First-principles data

According to RPBE//rev-vdW-DF2, the RuF5 + H → RuF4 + HF reaction with all species adsorbed on Ru(0001) (remark: this method puts whole depositions too far uphill) has an energy of reaction with all species adsorbed separately of 0.33 eV.
According to RPBE//r²SCAN+rVV10, the reaction O-H* + WF6 → O-WF5* + HF on Ru(0001) surface covered by disordered RuO2 with 3.8 OH/nm² (Ru native-oxide model) (slab cell with a surface area of 1.57 nm²) (remark: not checked against measurements; its electronic state is in doubt; one patch of a glass that a learned potential made; other bonds change too) has a reaction energy before product desorption, relative to the separated reactants of 0.86 eV, an overall energy change of reaction from isolated reactants to isolated products of 0.32 eV and an E_des of the gaseous product of -0.53 eV.
At the rev-vdW-DF2 level, the reaction AlHBr2* → AlBr2* + H* on Al-terminated γ-TiAl(110) (remark: this method puts whole depositions too far uphill) shows an energy of reaction with all species adsorbed separately of -0.47 eV.
According to rev-vdW-DF2 on r²SCAN+rVV10 geometries, the reaction B-N + NH3 → B-NH2 + H-N of one molecule with one B-N bond in H-containing amorphous SiBCN (8 at.% H, simulated as Si28B24N54C8H10) (lowest located in a site search for this bond type) (remark: the same calculation in r2SCAN+rVV10 missed its lab check on reaction energies; the glass is a bond-switching model; this glass's gap and easiest reactions may be those of defects) has an energy of reaction from the separated gas molecule and glass, negative when energetically favored of -2.18 eV.
According to RPBE//rev-vdW-DF2, the reaction Co(Me-amd)2* → Co(Me-amd)* + Me-amd* on Al/Co-terminated CoAl(110) (Me-amd: N,N'-dimethylacetamidinate) (remark: this method puts whole depositions too far uphill) has an energy of reaction with all species adsorbed separately of -0.66 eV.
At the r²SCAN+rVV10//rev-vdW-DF2 level, the reaction between surface-bound ZnF and H that leaves Zn and HF adsorbed on the (110) plane of tungsten (remark: this method puts whole depositions too far uphill) shows an energy of reaction with all species adsorbed separately of 1.53 eV.
According to optB88-vdW//rev-vdW-DF2, the decomposition of surface-bound NH3 to surface-bound NH2 and hydrogen adatom on Mo(321) (remark: not checked against measurements) has an energy of reaction with all species adsorbed separately of -1.31 eV.
At the r²SCAN+rVV10 level, the reaction [C2H3O2]* + Mo(PhEt)2 → [C2H3O2]Mo(PhEt)* + PhEt (Mo(PhEt)2 = bis(ethylbenzene)molybdenum) at a full inhibitor layer of acetic acid (bound by AcOH + OH* → C2H3O2* + H2O; 5.4 per nm²), less one molecule per cell, on amorphous Al2O3 with 7.2 OH per nm² (1.11 nm² cell) (remark: not checked against measurements; one patch of a glass that a learned potential made; the reference layer relaxed to a lower form; the slab has a lower form) shows an overall energy change of reaction from isolated reactants to isolated products of 1.15 eV.
At the rev-vdW-DF2 level, AlH2(N(CH3)3)* → AlH2* + N(CH3)3* on the Ir(111) surface (remark: this method puts whole depositions too far uphill; a bond is so stretched that an adsorbate may be little more than its pieces) shows an energy of reaction with all species adsorbed separately of 0.35 eV.
According to r²SCAN+rVV10, the reaction O-H* + MoCl5 → O-MoCl4* + HCl at a full inhibitor layer of butanethiol (bound by BuSH + OH* → C4H9S* + H2O; 4.1 per nm²), less one molecule per cell, on amorphous MoO3 with an OH density of 4.1 nm⁻², as a model of native Mo oxide (slab cell with a surface area of 1.46 nm²) (remark: not checked against measurements; one patch of a glass that a learned potential made) has an overall energy change of reaction from isolated reactants to isolated products of -0.18 eV.
At the optB88-vdW//rev-vdW-DF2 level, the reaction cyclo[CH(SiI2)CHCHCHCH]* → cyclo[CH(SiI)CHCHCHCH]* + I* on Si-terminated TiSi(210) (axes b < c < a) (remark: not checked against measurements) shows an energy of reaction with all species adsorbed separately of -0.07 eV.
At the rev-vdW-DF2 level, the reaction CH3CNCH3* → CH3CNCH2* + H* on Al-terminated θ-CuAl2(001) (remark: not checked against measurements) shows an energy of reaction with all species adsorbed separately of 0.32 eV.